crystal  symmetry  theory  result
full-Heusler GaRu<sub>2</sub>V  -  DFT (r2SCAN)  plasma frequency 2.1 eV; RMS Fermi speed 0.42 ×10⁶ m/s; spin-summed Fermi-level DOS 0.13 per eV per atom; electron-phonon coupling strength 0.10; electron–phonon transport coupling constant λ<sub>tr</sub> 0.10; phonon energy at 50% of the integrated transport EPC strength λ<sub>tr</sub> 22 meV
PdRu<sub>4</sub>Sc<sub>5</sub>  P4/mmm, tetragonal  DFT (r2SCAN)  plasma frequency along the a axis 5.7 eV; Drude plasma energy ħω_p in the c direction 5.3 eV
ordered W<sub>0.75</sub>Mo<sub>0.25</sub>  I4/mmm, tetragonal  DFT (r2SCAN)  plasma frequency 7.5 eV; RMS Fermi speed 0.90 ×10⁶ m/s; logarithmic average phonon frequency ω<sub>log</sub> 20 meV; root-mean-square phonon energy ħω_2 weighted by electron–phonon coupling 22 meV; EPC constant λ × second moment of the phonon energy ⟨ω²⟩ 140 meV²; λ-weighted median phonon energy 20 meV
PdRh<sub>2</sub>Sn<sub>3</sub>Y<sub>3</sub>  P-62m, hexagonal  PBEsol + SOC  plasma frequency 3.4 eV; RMS Fermi speed 0.47 ×10⁶ m/s; logarithmic average phonon frequency ω<sub>log</sub> 12 meV; root-mean-square phonon energy ħω_2 weighted by electron–phonon coupling 14 meV; EPC constant λ × second moment of the phonon energy ⟨ω²⟩ 59 meV²; λ-weighted median phonon energy 13 meV
ordered Ba<sub>0.5</sub>Sr<sub>0.5</sub>Si  Amm2, orthorhombic  DFT (r2SCAN)  plasma frequency 2.0 eV; RMS Fermi speed 0.42 ×10⁶ m/s; logarithmic average phonon frequency ω<sub>log</sub> 17 meV; root-mean-square phonon energy ħω_2 weighted by electron–phonon coupling 22 meV; EPC constant λ × second moment of the phonon energy ⟨ω²⟩ 80 meV²; λ-weighted median phonon energy 20 meV
Ge<sub>2</sub>PdRh  Pmc2<sub>1</sub>, orthorhombic  DFT (r2SCAN)  plasma frequency 3.6 eV; RMS Fermi speed 0.47 ×10⁶ m/s; spin-summed Fermi-level DOS 0.36 per eV per atom; electron-phonon coupling strength 0.49; electron–phonon transport coupling constant λ<sub>tr</sub> 0.58; phonon energy at 50% of the integrated transport EPC strength λ<sub>tr</sub> 11 meV
TiP-type hafnium phosphide  P6<sub>3</sub>/mmc, hexagonal  PBEsol + SOC  plasma frequency 2.9 eV; RMS Fermi speed 0.50 ×10⁶ m/s; spin-summed Fermi-level DOS 0.23 per eV per atom; electron-phonon coupling strength 0.19; electron–phonon transport coupling constant λ<sub>tr</sub> 0.21; phonon energy at 50% of the integrated transport EPC strength λ<sub>tr</sub> 15 meV
As<sub>3</sub>Rh<sub>4</sub>Sr<sub>2</sub>Zn  P-4m2, tetragonal  DFT (r2SCAN)  plasma frequency 3.6 eV; RMS Fermi speed 0.42 ×10⁶ m/s; logarithmic average phonon frequency ω<sub>log</sub> 12 meV; root-mean-square phonon energy ħω_2 weighted by electron–phonon coupling 15 meV; EPC constant λ × second moment of the phonon energy ⟨ω²⟩ 140 meV²; λ-weighted median phonon energy 12 meV
W2NiB2  Immm  PBEsol + SOC  plasma frequency along the a axis 2.4 eV; plasma energy ħω_p in the b direction 2.5 eV; Drude plasma energy ħω_p in the c direction 2.1 eV
La<sub>2</sub>Pd<sub>6</sub>Zn  P-3m1, trigonal  DFT (r2SCAN)  plasma frequency along the a axis 3.1 eV; Drude plasma energy ħω_p in the c direction 4.9 eV
Hf4BiAsP2  P-6m2  PBEsol + SOC  plasma frequency along the a axis 2.3 eV; Drude plasma energy ħω_p in the c direction 1.5 eV
YPtP  P-6m2  DFT (r2SCAN)  plasma frequency 4.2 eV; RMS Fermi speed 0.61 ×10⁶ m/s; spin-summed Fermi-level DOS 0.36 per eV per atom; electron-phonon coupling strength 0.41; electron–phonon transport coupling constant λ<sub>tr</sub> 0.44; phonon energy at 50% of the integrated transport EPC strength λ<sub>tr</sub> 15 meV